Computed values

crystal & space group & method & remark & total magnetic moment per atom [μ_B/atom] \\
\hline
RbIn$_{4}$ & #139 & r2SCAN & - & 0.00 \\
Li$_{2}$CoF$_{6}$ & #136 & r2SCAN+U & - & 0.00 \\
La$_{2}$MoO$_{6}$ & #68 & r2SCAN & - & 0.00 \\
Gd$_{3}$Ni$_{3}$IrGa$_{2}$ & #12 & r2SCAN & the magnetic order is undecided & 2.40 \\
K$_{3}$Fe$_{2}$F$_{8}$ & #139 & r2SCAN & - & 0.00 \\
YbCuBi & #186 & r2SCAN & - & 0.00 \\
YRe3O12 & P63/m & HSE06 & - & 0.00 \\
YRhAs & P-62m & PBE & - & 0.00 \\
LiMn$_{3}$O$_{4}$ & #115 & r2SCAN & - & 0.00 \\
LaPtSi3 & I4mm & r2SCAN & - & 0.00 \\
CaZnOS & #186 & PBE & - & 0.00 \\
TaW$_{3}$C & #129 & r2SCAN & - & 0.00 \\
Mn2Fe2Se5 & I-4 & r2SCAN & - & 0.00 \\
VN$_{3}$S$_{2}$Cl$_{2}$ & #2 & r2SCAN+rVV10 & - & 0.00 \\
LiCu$_{3}$Se$_{3}$ & #12 & r2SCAN+rVV10 & - & 0.00 \\
NaLaNiRhO$_{6}$ & #8 & r2SCAN & the magnetic order is undecided & 0.00 \\
LiMn(O$_{2}$)(PO$_{4}$) & #12 & r2SCAN+U & - & 0.33 \\
double perovskite Ba2MnWO6 & Fm-3m & r2SCAN & - & 0.00 \\
YIrI & #164 & r2SCAN+rVV10 & - & 0.00 \\
Sc2BeSi2 & P4/mbm & r2SCAN & - & 0.00 \\
RbFeS$_{2}$ & #71 & r2SCAN & - & 0.00 \\
Hf$_{2}$Zr$_{2}$Al$_{3}$ & #191 & r2SCAN & - & 0.00 \\
NdFe2SiC & Cmcm & PBE & 4f moments left out & 0.00 \\
ordered Na$_{0.5}$Li$_{0.5}$NiF$_{3}$ & #7 & r2SCAN & - & 0.00 \\
MgTiNbB$_{6}$ & #187 & r2SCAN & - & 0.00 \\
ordered Ba$_{0.5}$Ca$_{0.5}$S & #166 & r2SCAN+rVV10 & - & 0.00 \\
Pb$_{3}$PdO$_{4}$ & #107 & HSE06+D3 & - & 0.00 \\
Sr$_{2}$Fe$_{2}$O$_{5}$ & #139 & r2SCAN+U & - & 0.00 \\
RbSrAlF6 & F-43m & HSE06 & - & 0.00 \\
Cs$_{3}$YSb$_{2}$ & #72 & r2SCAN & - & 0.00 \\
Fr$_{3}$Bi$_{2}$Cl$_{9}$ & #160 & r2SCAN+rVV10 & - & 0.00 \\
Na$_{2}$GdCl$_{5}$ & #62 & r2SCAN+rVV10 & the magnetic order is undecided & 0.88 \\